r²SCAN+U gives Cr7Cs9O24 (R3) (remark: the magnetic order is undecided) a net magnetic moment of 0.07 μB/atom. r²SCAN+U predicts that TlFeCr2O8 (C2/m) has a net magnetic moment of 0.00 μB/atom. DFT-PBE gives HfBaSiO5 (C2/c) a net magnetic moment of 0.00 μB/atom. DFT (r2SCAN) gives CoNbP (P63/mmc) a net magnetic moment of 0.00 μB/atom.